DFT results

| Crystal | Case | Method | Remark | Result |
|---|---|---|---|---|
| a-HfO2 slab with 6.7 surface OH per nm² | reaction [C6H6N]* + Hf(MeCp)2Me2 → Me* + [C6H6N]Hf(MeCp)2Me (Hf(MeCp)2Me2 = dimethylbis(methylcyclopentadienyl)hafnium) at a full inhibitor layer of aniline (bound by aniline + OH* → C6H6N* + H2O; 4.2 per nm²), in-plane cell area 1.19 nm², pressure of the gas 10 Pa | transition-state theory on optB88-vdW//r2SCAN+rVV10 | not checked against measurements; a higher saddle may lie on the way; crowded by its periodic images; from a constrained structure, not a true saddle; one patch of a glass that a learned potential made; with estimated vibrations | log10(r_net / s⁻¹) per site at 150 °C, competing reactions neglected -19.8; log10(r_net / s⁻¹) per site at 250 °C, competing reactions neglected -16.6; log10(r_net / s⁻¹) per site at 350 °C, competing reactions neglected -14.4 |
| bare ruthenium(0001) | reaction Hf(NEtMe)4 → Hf(NEtMe)3* + NEtMe* (Hf(NEtMe)4 = tetrakis(ethylmethylamido)hafnium) at a full inhibitor layer of bis(dimethylamino)dimethylsilane (bound by SiMe2(NMe2)2 → SiC6H17N2* + ½ H2; 1.9 per nm²), in-plane cell area 1.57 nm², pressure of the gas 10 Pa | transition-state theory on r2SCAN+rVV10 | not checked against measurements; a product has no bond to the surface, and might desorb; an unconfirmed saddle; other bonds change too; the inhibitors move aside, over an unknown barrier; the product can fall back, so it assumes a further step that takes 1 s; with estimated vibrations | log10(r_net / s⁻¹) per site at 150 °C, competing reactions neglected -34.8; log10(r_net / s⁻¹) per site at 250 °C, competing reactions neglected -32.0; log10(r_net / s⁻¹) per site at 350 °C, competing reactions neglected -30.1 |
| a-SiO2 slab with 4.1 surface OH per nm² | reaction BuSH → SBu* + H* (by S-H scission, opening one of the surface's Si-O bonds; BuSH = butanethiol), in-plane cell area 1.45 nm², pressure of the gas 10 Pa | transition-state theory on rev-vdW-DF2//r2SCAN+rVV10 | this method missed its lab check on sticking probabilities; a lower path may exist; one patch of a glass that a learned potential made; the product can fall back, so it assumes a further step that takes 1 s; the slab has a lower form; with estimated vibrations | log10(r_net / s⁻¹) per site at 150 °C, competing reactions neglected -12.0; log10(r_net / s⁻¹) per site at 250 °C, competing reactions neglected -12.5; log10(r_net / s⁻¹) per site at 350 °C, competing reactions neglected -12.8; log10(r_net / s⁻¹) per site at 450 °C, competing reactions neglected -13.0 |
| bare tungsten(110) | reaction HfCp(OMe)3 → Hf(C5H5)(OMe)2* + OMe* (HfCp(OMe)3 = (cyclopentadienyl)trimethoxohafnium) at a full inhibitor layer of (dimethylamino)trimethylsilane (bound by SiMe3(NMe2) → SiC5H14N* + ½ H2; 2.0 per nm²), in-plane cell area 1.48 nm², pressure of the gas 10 Pa | transition-state theory on rev-vdW-DF2//r2SCAN+rVV10 | not checked against measurements; a product has no bond to the surface, and might desorb; from a constrained structure, not a true saddle; its electronic state is in doubt; the inhibitors move aside, over an unknown barrier; the product can fall back, so it assumes a further step that takes 1 s; with estimated vibrations | log10(r_net / s⁻¹) per site at 150 °C, competing reactions neglected -29.8; log10(r_net / s⁻¹) per site at 250 °C, competing reactions neglected -27.7; log10(r_net / s⁻¹) per site at 350 °C, competing reactions neglected -26.3 |
| hydroxylated monoclinic ZrO2 (-111) surface with a bridging OH density of 4.5 nm⁻² | reaction RuCp2 → Ru(C5H5)* + C5H5* (RuCp2 = bis(cyclopentadienyl)ruthenium), in-plane cell area 1.33 nm², pressure of the gas 10 Pa | transition-state theory on optB88-vdW//r2SCAN+rVV10 | r2SCAN+rVV10 missed its lab check on sticking probabilities; the product can fall back, so it assumes a further step that takes 1 s; the saddle may be that of another motion; with estimated vibrations | log10(r_net / s⁻¹) per site at 150 °C, competing reactions neglected -17.6; log10(r_net / s⁻¹) per site at 250 °C, competing reactions neglected -16.7; log10(r_net / s⁻¹) per site at 350 °C, competing reactions neglected -16.0; log10(r_net / s⁻¹) per site at 450 °C, competing reactions neglected -15.5 |
| clean (100) surface of TiN | reaction WCl5 → WCl4* + Cl* at a full inhibitor layer of acetylacetone (enol) (bound by Hacac → C5H7O2* + ½ H2; 3.4 per nm²), in-plane cell area 1.78 nm², pressure of the gas 10 Pa | transition-state theory on rev-vdW-DF2//r2SCAN+rVV10 | not checked against measurements; each molecule is taken to wait as the bound ion; the adsorbed precursor is ionized, so this holds only at about one per cell; the product can fall back, so it assumes a further step that takes 1 s; with estimated vibrations | log10(r_net / s⁻¹) per site at 250 °C, competing reactions neglected -12.0; log10(r_net / s⁻¹) per site at 400 °C, competing reactions neglected -12.6; log10(r_net / s⁻¹) per site at 550 °C, competing reactions neglected -13.0 |
| a-Al2O3 slab with 7.2 surface OH per nm² | reaction [C6H4N3]* + MoO2Cl2 → Cl* + [C6H4N3]MoO2Cl at a full inhibitor layer of benzotriazole (bound by benzotriazole + OH* → C6H4N3* + H2O; 3.6 per nm²), less one molecule per cell,, in-plane cell area 1.11 nm², pressure of the gas 10 Pa | transition-state theory on rev-vdW-DF2//r2SCAN+rVV10 | not checked against measurements; from a constrained structure, not a true saddle; one patch of a glass that a learned potential made; the slab has a lower form; with estimated vibrations | log10(r_net / s⁻¹) per site at 250 °C, competing reactions neglected -7.6; log10(r_net / s⁻¹) per site at 400 °C, competing reactions neglected -6.2; log10(r_net / s⁻¹) per site at 550 °C, competing reactions neglected -5.2 |
| amorphous Si3N4 with 4.3 NH2 and 4.3 NH per 100 Å² of surface | reaction N-H* + Ru(tmm)(CO)3 → N-Ru(CO)3(tmm·H)* (Ru(tmm)(CO)3 = tricarbonyl(trimethylenemethane)ruthenium) at a full inhibitor layer of butylamine (bound by BuNH2 → C4H11N*; 1.7 per nm²), less one molecule per cell,, in-plane cell area 1.16 nm², pressure of the gas 10 Pa | transition-state theory on r2SCAN+rVV10 | not checked against measurements; a lower path may exist; from a constrained structure, not a true saddle; its edge-sharing tetrahedra may be unusually reactive; one patch of a glass that a learned potential made; the product can fall back, so it assumes a further step that takes 1 s; the slab has a lower form; the true top may be higher; with estimated vibrations | log10(r_net / s⁻¹) per site at 150 °C, competing reactions neglected -12.5; log10(r_net / s⁻¹) per site at 250 °C, competing reactions neglected -12.7; log10(r_net / s⁻¹) per site at 350 °C, competing reactions neglected -12.8 |
| bare molybdenum(110) | reaction Hf(NMe2)4 → Hf(NMe2)3* + NMe2* (Hf(NMe2)4 = tetrakis(dimethylamido)hafnium) at a full inhibitor layer of aniline (bound by aniline → C6H6N* + ½ H2; 2.6 per nm²), in-plane cell area 1.54 nm², pressure of the gas 10 Pa | transition-state theory on r2SCAN+rVV10 | not checked against measurements; from a constrained structure, not a true saddle; the final products' energy is unknown; with estimated vibrations | log10(r_net / s⁻¹) per site at 150 °C, competing reactions neglected -34.4; log10(r_net / s⁻¹) per site at 250 °C, competing reactions neglected -29.1; log10(r_net / s⁻¹) per site at 350 °C, competing reactions neglected -25.4 |
| bare copper(111) | reaction MoCl5 → MoCl4* + Cl* at a full inhibitor layer of ethanol (bound by EtOH → C2H5O* + ½ H2; 4.7 per nm²), in-plane cell area 1.48 nm², pressure of the gas 10 Pa | transition-state theory on rev-vdW-DF2//r2SCAN+rVV10 | not checked against measurements; an unconfirmed saddle; the inhibitors move aside, over an unknown barrier; the product can fall back, so it assumes a further step that takes 1 s; with estimated vibrations | log10(r_net / s⁻¹) per site at 250 °C, competing reactions neglected -4.0; log10(r_net / s⁻¹) per site at 400 °C, competing reactions neglected -3.1; log10(r_net / s⁻¹) per site at 550 °C, competing reactions neglected -3.7 |
| a-TiO2 slab with 4.1 surface OH per nm² | reaction O-[C6H11]* + HfCl4 → O-HfCl3* + [C6H11]Cl at a full inhibitor layer of 3-hexyne (bound by hexyne + H* → C6H11*; 2.7 per nm²), less one molecule per cell,, in-plane cell area 1.46 nm², pressure of the gas 10 Pa | transition-state theory on rev-vdW-DF2//r2SCAN+rVV10 | not checked against measurements; from a constrained structure, not a true saddle; one patch of a glass that a learned potential made; the separated products may be too high; with estimated vibrations | log10(r_net / s⁻¹) per site at 150 °C, competing reactions neglected -12.1; log10(r_net / s⁻¹) per site at 250 °C, competing reactions neglected -7.3; log10(r_net / s⁻¹) per site at 350 °C, competing reactions neglected -4.0 |